{"formula": "Y4Ru3Pt", "sg": "P4/mmm, No. 123", "xc": "r2SCAN", "⟨q_Bader⟩(Y) [e]": 1.57, "⟨q_Bader⟩(Ru) [e]": -1.49, "⟨q_Bader⟩(Pt) [e]": -1.80}
{"formula": "Ag2PbPdBr8", "sg": "P2/m, No. 10", "xc": "r2SCAN+rVV10", "ε2 at 3 eV excluding the intraband (Drude) term": 2.0, "ε2 at 5 eV excluding the intraband (Drude) term": 3.8}
{"formula": "K2Ag2NpS4", "sg": "C2/m, No. 12", "xc": "r2SCAN", "formation energy per atom [eV/atom]": -1.3}
{"formula": "CsCoMnCl6", "sg": "C2, No. 5", "xc": "r2SCAN+U+rVV10", "conduction-band effective mass [m_e]": 10.00}
{"formula": "Rb2KCmF6", "sg": "P2_1/c, No. 14", "xc": "r2SCAN", "⟨q_Bader⟩(Rb) [e]": 0.91, "⟨q_Bader⟩(K) [e]": 0.89, "mean net atomic charge of curium from Bader analysis [e]": 2.27, "⟨q_Bader⟩(F) [e]": -0.83}
{"formula": "Mg3Ni4P4", "sg": "Immm", "xc": "r2SCAN", "dip position in the reflection spectrum [nm]": 400, "reflectance at the dip [%]": 37}
{"formula": "NiMnIO6", "sg": "C2/c, No. 15", "xc": "HSE06", "calculated Eg^dir [eV]": 1.33, "calculated Eg^SOC [eV]": 1.24}
{"formula": "La6Co2Rh", "sg": "P-31m, No. 162", "xc": "r2SCAN+rVV10", "volume [Å³/atom]": 31}
{"formula": "CsTl3Br4", "sg": "Cmmm, No. 65", "xc": "r2SCAN+rVV10", "calculated Eg^dir [eV]": 2.85, "calculated Eg^SOC [eV]": 2.49}
{"formula": "NaTlCo2Cl6", "sg": "C2/c, No. 15", "xc": "r2SCAN+U+rVV10", "formation energy per atom [eV/atom]": -1.2}
{"formula": "Sr2InWO6", "sg": "P2_1/c, No. 14", "xc": "r2SCAN+U", "formation energy per atom [eV/atom]": -2.6}
{"formula": "LaMg2PtIn", "sg": "I4mm", "xc": "r2SCAN", "DOS(EF) (with SOC) [per eV per atom]": 0.50}